The recoil ejection of Cl from the surface of hydroxylated m-HfO2(-111) (terminal OH: 2.3 nm⁻², bridging OH: 2.3 nm⁻²) plus 0.8 nm⁻² HCl (PKA: outermost Cl with 1 Cl–Hf bond to the surface, E_PKA = 6.114 eV, direction: outward normal, cell: 1.31 nm², temperature: 0 K, one trajectory) was studied in r2SCAN molecular dynamics, where its magnetic moment within the Cl's atomic spheres (at 10.3 fs) equals 0.00 μB, its magnetic moment within the Cl's atomic spheres (at 19.3 fs) equals 0.00 μB, its magnetic moment within the Cl's atomic spheres (at 29.8 fs) equals 0.00 μB, its magnetic moment within the Cl's atomic spheres (at 40.3 fs) equals 0.00 μB and its magnetic moment within the Cl's atomic spheres (at 52.3 fs) equals 0.00 μB.
Within rev-vdW-DF2, an ordered monolayer of the sulfonic acid C4H10O3S (R-SO3H → RSO3* + H*, R = butyl, H* on a surface anion) on adsorbate-free wurtzite-structure ZnO(10-10) (surface density 3.98 molecules per nm², 2 in each cell) (remark: this kind of calculation missed its lab check) is found to have a monolayer thickness (from the uncoated surface's top atom to the molecules', not counting H) of 6.4 Å.
Within r2SCAN+rVV10, the band of the antisymmetric B-H stretch of BH2 bonded to Si (one mode per cell) at the reacting site after the step BH3(g) → BH2* + H* (at two neighbouring top atoms (bare Si and bare Si)) on otherwise hydrogen-terminated Si(111) surface (cell area 1.2 nm²) (remark: the product may have lower forms) is found to have a mean length of the stretching bonds of 1.194 Å and a Cartesian force constant between the bond's two atoms (along the bond) of 22.1 eV/Å².
The band of the C-C stretch of CH3 bonded to C (mixed with the rock of CH3 bonded to C; the higher in wavenumber of 2 such; one mode per cell) at the reacting site before the step O-Hf(NEtMe)(OH)2* + H2O → O-Hf(OH)3* + HNEtMe (earlier: Hf(NEtMe)4 binds at O-H and loses NEtMe as HNEtMe, then H2O replaces the grafted group's NEtMe with OH, releasing HNEtMe (twice)) on α-cristobalite SiO2(101) with 4.9 single silanols per nm² (1.6 nm² cell) was studied in r2SCAN+rVV10 (remark: such values missed their lab check in r2SCAN+rVV10), where its harmonic wavenumber equals 1072 cm-1.
An ordered monolayer of the carboxylic acid C5H10O2 (R-COOH → RCOO* + H*, R = butyl, H* on a surface anion) on bare TiO2(110) in the rutile structure (surface density 5.23 molecules per nm², 2 in each cell) was studied in rev-vdW-DF2 (remark: not checked against measurements; sensitive to the slab's thickness; not every molecule is bonded to the surface; protons moved, so the layer isn't quite the equation's product), where its reaction energy per molecule (from the uncoated surface and the gas, negative if favourable) equals -1.58 eV and its reaction energy per area (from the uncoated surface and the gas, negative if favourable) equals -8.3 eV/nm².
Within r2SCAN+rVV10, an N atom (in C4H13AlNO; bonded to 3 C and Al) of the adsorbed product of the step O-AlH2(NEtMe2)* + H2O → O-AlH(OH)(NEtMe2)* + H2 (earlier: AlH3(NEtMe2) binds at O-H and loses H as H2) on hydroxylated alpha-phase Al2O3 (0001) with 15.3 × 10¹⁴ bridging OH groups per cm² (surface coverage 0.73 nm⁻²) (remark: the product may have lower forms) is found to have a shortest bond length N-C of 1.48 Å, a longest bond length N-C of 1.49 Å, a bond length N-Al of 2.20 Å and a height above the adsorbate-free surface's top heavy atom of 2.9 Å.
The (Ge_Si + v_Si) complex in 4H-carborundum (kk configuration on Si sites, total magnetic moment 2 μ_B for q = -2 and 1 μ_B for q = -3) was studied in r²SCAN (remark: the spin is unsure; the pair isn't bound at some charges), where its mass-weighted displacement ΔQ between the charge states (-2/-3) equals 0.66 amu^½ Å and its largest displacement of an atom between the charge states (-2/-3) equals 0.06 Å.
Within r²SCAN, an O atom (bonded to 2 In and 2 Zn; 3.59 Å from the defect) at an O vacancy with one H 4.6 Å away (charge +1; as H on metal; the missing O was bonded to 1 In and 3 Zn; the metals nearest to the vacant site are Zn at 1.9 Å, Zn at 2.3 Å, In at 2.6 Å, Zn at 2.9 Å and Ga at 3.2 Å) in amorphous InGaZnO4 (cooled at 270 K/ps) (remark: not checked against measurements; a learned potential made the glass; includes a lasting rearrangement of the glass; without the cell's charged background, about 0.2 eV higher per unit of positive charge; with the core hole its sign may differ) is found to have an initial-state O 1s binding-energy shift (relative to its element's mean in the defect-free film) of -0.11 eV and an initial-state O 1s binding-energy shift (relative to the same atom without the defect) of -0.12 eV.
Within r2SCAN-D4//ωB97X-D3(BJ), the product complex of the gas-phase silylation Ru(Me-amd)2(CO)2 + SiH2Cl2 → Ru(Me-amd)(SiHCl2)(CO)2 + HMe-amd (singlet; HMe-amd: N,N'-dimethylacetamidine, Me-amd: N,N'-dimethylacetamidinate) (remark: not checked against measurements) is found to have an enthalpy at 298 K relative to the separated reactants of -135.0 kJ/mol.
Within r²SCAN, interstitial Na at the threading mixed (a+c) dislocation in AlN (P63mc) (Burgers vector 1/3⟨11-23⟩, line along [0001], glide plane (1-100), lowest core structure found, one defect per 10.0 Å of line) (remark: not checked against measurements) is found to have a transition level above the bulk valence band (+1/-1, at the core) of 2.48 eV, a transition level above the bulk valence band (-1/-2, at the core) of 3.20 eV, a transition level above the bulk valence band (-2/-3, at the core) of 3.21 eV and a transition level above the bulk valence band (+1/-1, in the bulk) of 4.78 eV.
Within r²SCAN, an O atom (bonded to 1 In and 3 Zn; 3.08 Å from the defect) at an O vacancy with one H 3.9 Å away (charge -1; as H on metal; the missing O was bonded to 1 In and 3 Zn; the metals nearest to the vacant site are In at 1.7 Å, Zn at 1.8 Å, In at 2.4 Å, In at 2.5 Å and Zn at 3.2 Å) in amorphous indium zinc oxide with an atomic In:Zn ratio of 1:2 (remark: not checked against measurements; a learned potential made the glass; it may ionize in a larger cell; metals trap two of the electrons, and in HSE06 such forms are almost never as stable as charge +1; includes a lasting rearrangement of the glass; without the cell's charged background, about 0.2 eV higher per unit of positive charge; with the core hole its sign may differ) is found to have an initial-state O 1s binding-energy shift (relative to its element's mean in the defect-free film) of 0.22 eV and an initial-state O 1s binding-energy shift (relative to the same atom without the defect) of 0.31 eV.
Brittle cleavage parallel to the (311) crystallographic plane of Ru (elemental ruthenium) (Fm-3m) (interlayer spacing 1.14 Å at the cleavage plane) was studied in RPBE on rescaled r2SCAN geometries (remark: not checked against measurements; may be of another magnetic state), where its relaxed work of separation (both faces together, in the 1×1 cell) equals 5.44 J/m², its rigid work of separation (both faces together, unrelaxed) equals 5.77 J/m² and its peak traction (in rigid separation, estimated at r2SCAN's peak opening) equals 35.1 GPa.
Within rev-vdW-DF2, an ordered monolayer of the sulfonic acid C12H26O3S (R-SO3H → RSO3* + ½ H2, R = dodecyl) on bare Ir(111) (3.93 molecules per nm², 1 per cell) (remark: this kind of calculation missed its lab check) is found to have a monolayer thickness (from the uncoated surface's top atom to the molecules', not counting H) of 13.9 Å.
Within HSE, the (Nb_Zr + v_O) complex in monoclinic zirconium oxide (charge 0, spin 1/2, on the O site with 4 Zr at a mean 2.21 Å, about C1 symmetry, nucleus: Zr with 6 O at 2.04 to 2.25 Å, 3.46 Å from the atom with the most spin) (remark: hardly checked against measurements for such a metal; the isotropic part is numerically unsure by about 3 MHz; the isotropic part lacks core polarization) is found to have a principal ⁹¹Zr hyperfine value (smallest in size) of 5.61 MHz, a principal ⁹¹Zr hyperfine value (middle in size) of 8.26 MHz and a principal ⁹¹Zr hyperfine value (largest in size) of 8.46 MHz.
interstitial B hopping along the Σ5 (210)[001] symmetric tilt grain boundary in RuAl with the CsCl structure was studied in GGA-PBEsol (remark: not checked against measurements), where its migration barrier (along [001]) equals 0.89 eV, its migration barrier (along [1-20]) equals 2.70 eV, its migration barrier in the easiest direction minus the bulk's equals -0.48 eV and its migration barrier in the easiest direction minus the bulk's, plus the segregation energy equals -1.83 eV.